Computed values

HfTa4C5 (C2/m), P substituting for C (next to 6 Ta), 1 in 15 / DFT-PBE (remark: doubtful: it includes the strain energy of another functional's geometry) / substitutional energy: 1.67 eV
Ba3HfTi2O9 (Cmm2, No. 35), P-for-O substitution (next to 2 Hf), substitution level 1/18 / BLYP (remark: doubtful: it includes the strain energy of another functional's geometry) / substitutional energy: 7.54 eV
In2PAs (P-4m2) / DFT-PBEsol / theoretical E_LUMO − E_HOMO: 0.049 eV
W3Ge2Si4 (C2/m), Sb substituting for Si (next to 2 Ge, 3 Si and 5 W), 1 in 12 / DFT-PBE / substitutional energy: 2.32 eV
Zr2Sn2S3Se5 (P1, No. 1) / DFT (LDA) / theoretical largest gap near EF: 0.229 eV / theoretical E_LUMO − E_HOMO: 0.229 eV
W3GeSi5 (Fmm2, No. 42) / PET-OMat-S (machine-learned potential) / lowest zone-center optical phonon frequency (negative if imaginary): 121.8 cm-1
β-Ga2Se3, neutral vacancy on the Ga sublattice (site 2 of 2), supercell of 30 atoms, under selenium-rich conditions / DFT-PBEsol / E_f: 1.44 eV
InS (P6_3/mmc, No. 194), 2D form, 4-layer slab / PET-OMAD-S+D3(BJ) (machine-learned potential) / cleavage energy Ecl: 0.48 J/m^2
rutile HfO2, (001) surface, thickness t = 8.1 Å / revPBE / electron affinity (EA): 1.65 eV; vs experimental value: HfO2 (phase not stated): electron affinity = 2.5 eV
Ca2TiSnO6 (P4/mmm, No. 123) / vdW-DF-C09 (remark: doubtful) / CBM effective mass: 1.68 mₑ
CeLaAl2Si2 (Imm2, No. 44), (010) surface, thickness t = 8.5 Å / DFT-PBE / maximum local spin moment: 0.855 μB
defect chalcopyrite CdGa2Se4 (I-4, No. 82) / HSE06@PBE / theoretical largest gap near EF: 2.263 eV / theoretical E_LUMO − E_HOMO: 2.263 eV; vs experimental value: band gap = 2.43 eV (defect chalcopyrite, 298 K)
Mg4SeTe3 (P-4m2, No. 115) / DFT (LDA) / theoretical largest gap near EF: 2.021 eV / theoretical E_LUMO − E_HOMO: 2.021 eV
In2Ga2As3Sb (Cm, No. 8) / PET-OMAD-S (machine-learned potential) / ΔHf: -0.18 eV/atom
AlInO3 (R3c) / SevenNet-l3i5+D3(BJ) (machine-learned potential) / compression modulus: 174 GPa
Fe3Co2 (R-3m, No. 166) / DFT-PBE / net spin moment: 2.25 μB/atom
Bi2O2Se (I4/mmm) / PBE0@PBE / theoretical largest gap near EF: 1.844 eV / theoretical E_LUMO − E_HOMO: 1.844 eV
BaAsBr (Cc, No. 9) / PET-OMat-S (machine-learned potential) / cell volume per atom: 35.4 Å³/atom
willemite-II Si3N4, O-for-N substitution, substitution level 1/16 / DFT-r2SCAN / unit-cell parameter a: 6.459 angstrom / average bond length at the dopant site (3 nearest neighbors): 1.817 angstrom / per-atom volume change ΔV/V0: 0.798 %
Li2VO2F (C2/m, No. 12), (100) surface, thickness t = 8.8 Å / PET-OMAD-S (machine-learned potential) / E_surf: 1.88 J/m^2
hexagonal LaH3O3 (P6_3/m, No. 176) / DFT (LDA) / cell volume per atom: 9.6 Å³/atom
Cd4SeS2Te (Pm, No. 6) / DFT-r2SCAN / cell volume per atom: 28.5 Å³/atom
2H-AuAlO2 (P6_3/mmc, No. 194), (11-20) surface, thickness t = 5.9 Å / DFT-PBE / electron affinity (EA): 4.11 eV
SnCd2F6 (I4/mmm, No. 139), (100) surface, thickness t = 7.9 Å / HSE06@PBE / E_vac − E_VBM: 6.50 eV